DFT results

When SnTeSe (Pnma) is calculated with r2SCAN+rVV10, the heat of formation is -0.23 eV atom⁻¹. We ran r²SCAN on Zr₃IrAu₂Zn₃ (P6̄2m) and found that its computed band gap in the presence of spin-orbit coupling is 0.00 eV. When CrSbS₄ (C2/m) is calculated with r2SCAN+rVV10 shifted to the HSE06 gap, the static index of refraction (electronic only) is 3.00, the high-frequency relative permittivity is 8.99, the index of refraction n for 589 nm light is 3.71, the birefringence Δn at long wavelengths is 0.487, the birefringence (λ = 589 nm) is 1.508 and the photon energy hν at the 1 per micron onset of direct absorption is 1.57 eV. When Sr₂In₇Si (P4̄m2) is calculated with r²SCAN, the volume per atom is 28.4 Å³/atom. When Ba₂SrIn₂As₄ (C2/m) is calculated with r2SCAN+rVV10, the hole band mass in a direction inclined at 3° to [001] is 0.30 m₀, the hole eff. mass (3° from bc-plane normal) is 1.1 m₀ and the b-axis hole mass m_h,b is 2.0 m₀. When V₃Mo₃Ru (P2₁/m) is calculated with r²SCAN, the interband imaginary permittivity ε″ at 3 eV is 27 and the interband imaginary permittivity ε″ at 5 eV is 14. We ran r²SCAN on Sc₂ZnGa₂ (P4/mbm) and found that its Bader partial charge averaged over Sc sites is 1.47 e, its Bader partial charge averaged over Zn sites is -0.58 e and its Bader partial charge averaged over Ga sites is -1.18 e. When Ho₈Rh₅C₁₂ (C2/m) is calculated with r²SCAN, the C44 is 62.0 GPa, the C55 is 79.5 GPa, the C66 is 55.5 GPa, the C15 is -28.8 GPa, the C25 is 7.9 GPa and the C35 is -35.2 GPa. We ran r²SCAN on ZnGa3 (Pm-3m) and found that its plasma energy is 11.68 eV, its root-mean-square Fermi velocity is 17.2 ×10⁵ m/s and its interconnect figure of merit ρλ is 6.39 ×10⁻¹⁶ Ω m². When SrZnSbF (P4/nmm) is calculated with r²SCAN, the average Bader volume per Sr atom is 18.3 Å^3, the average Bader volume per Zn atom is 16.4 Å^3, the average Bader volume per Sb atom is 38.0 Å^3 and the average Bader volume per F atom is 14.8 Å^3. When CaAgCoCl₅ (C2/c) is calculated with r2SCAN+U+rVV10, the Bader partial charge averaged over Ag sites is 0.65 e, the Bader partial charge averaged over Ca sites is 1.61 e, the Bader partial charge averaged over Co sites is 1.23 e and the Bader partial charge averaged over Cl sites is -0.70 e. We ran r2SCAN+rVV10 on La₂SbS (R3̄m) and found that its volume per atom is 29.8 Å³/atom. When ZrSnSe4 (Pmn21) is calculated with r2SCAN+rVV10, the distance between the nearest zirconium and selenium atoms is 2.68 Å and the distance between the nearest tin and selenium atoms is 2.69 Å. When Sc₂Sn₃Bi (I4₁/amd) is calculated with r²SCAN, the plasma energy is 3.99 eV, the root-mean-square Fermi velocity is 5.93 ×10⁵ m/s, the interconnect figure of merit ρλ is 19.8 ×10⁻¹⁶ Ω m², the minimum plasma energy ħω_p is 2.61 eV, the ω_p,max is 4.53 eV and the product of resistivity and electron mean free path along the most favourable axis is 15.8 ×10⁻¹⁶ Ω m². We ran r²SCAN on Ti₅PtZn₄ (P4/mmm) and found that its plasma energy is 2.33 eV, its root-mean-square Fermi velocity is 2.71 ×10⁵ m/s, its interconnect figure of merit ρλ is 27.9 ×10⁻¹⁶ Ω m², its minimum plasma energy ħω_p is 1.80 eV, its ω_p,max is 2.56 eV and its product of resistivity and electron mean free path along the most favourable axis is 24.4 ×10⁻¹⁶ Ω m². We ran r²SCAN on LaCuGaGe2 (I-4m2) and found that its La 5d PDOS at E_F (states/eV/La atom) is 0.61, its La 4f PDOS at E_F (states/eV/La atom) is 0.16, its Cu 3d PDOS at E_F (states/eV/Cu atom) is 0.15, its Ga 4s PDOS at E_F (states/eV/Ga atom) is 0.090, its Ga 4p PDOS at E_F (states/eV/Ga atom) is 0.16 and its Ge 4s PDOS at E_F (states/eV/Ge atom) is 0.066. When CsK₂Sb₂Br₉ (P3̄m1) is calculated with r2SCAN+rVV10, the density-of-states mass of conduction electrons is 1.5 m₀, the N_C (300 K) is 4.4e+19 cm⁻³, the splitting between the lowest and second-lowest conduction bands is 0.10 eV, the m_h is 0.74 m₀, the density-of-states mass m_d* for holes is 1.4 m₀ and the valence band effective density of states N_v at 300 K is 4e+19 cm⁻³. We ran r²SCAN on URu2Si2 (I4/mmm) and found that its Bader partial charge averaged over U sites is 1.66 e, its Bader partial charge averaged over Ru sites is -1.04 e and its Bader partial charge averaged over Si sites is 0.21 e. We ran HSE06 on RhHf₃S₆ (R3̄) and found that its magnitude of the largest Rh magnetic moment within atomic spheres is 1.12 μB. We ran r²SCAN on EuCuIn4 (Cmcm) and found that its abs(C_Q) for Cu is 1.98 MHz and its highest-frequency Cu NQR line is 1.02 MHz. When La₂PtGe (P2₁/m) is calculated with r²SCAN, the plasma energy is 2.18 eV, the root-mean-square Fermi velocity is 4.04 ×10⁵ m/s, the interconnect figure of merit ρλ is 44.1 ×10⁻¹⁶ Ω m², the minimum plasma energy ħω_p is 1.36 eV, the ω_p,max is 2.62 eV and the product of resistivity and electron mean free path along the most favourable axis is 31.6 ×10⁻¹⁶ Ω m². We ran r²SCAN on Ti₄CuC₂S (P6̄m2) and found that its interband imaginary permittivity ε″ at 0.5 eV is 58, its interband imaginary permittivity ε″ at 0.75 eV is 43, its interband imaginary permittivity ε″ at 1 eV is 38, its interband imaginary permittivity ε″ at 1.25 eV is 29, its interband imaginary permittivity ε″ at 1.5 eV is 18 and its interband imaginary permittivity ε″ at 2 eV is 14. We ran r2SCAN+U on Na₅NiO₂(CO₃) (Pmm2) and found that its computed minimum direct band gap is 1.85 eV. We ran r²SCAN on Sc₃Pd₄Ge₂Si₂ (Immm) and found that its C44 is 68.0 GPa, its C55 is 63.0 GPa and its C66 is 79.9 GPa.